Formula	Symmetry	Method	Energy of mixing from Al2NP and Al2NAs in the Pmn21 structure [meV/atom]
Al8N4AsP3	Cm, #8	DFT (r2SCAN)	2.373